Calculated properties

Fe2Ag2Sr3O5Se2 (I4/mmm, No. 139) by r2SCAN shifted to the HSE06 gap → n∞ 2.46, electronic dielectric constant 6.04, index of refraction at 589 nm 2.69, birefringence in the long-wavelength limit 0.098, birefringence at a wavelength of 589 nm 0.089, direct optical absorption onset E_onset at 1 μm⁻¹ 2.39 eV